Calculated properties

Q: What does r2SCAN on r2SCAN+rVV10 geometries give for a surface Ru atom (bonded to 9 Ru, and to Al of the adsorbate; level with the adsorbate-free surface's top heavy atom) beside intact adsorbed AlMeCl2 on clean Ru(0001) surface (coverage 0.99 per nm²) (remark: at best metastable, as a reacted form is lower)?
A: The ground-state q_Bader(Ru) is -0.55 e and the Bader charge on core-ionised Ru, counting the hole's positive charge is -0.76 e.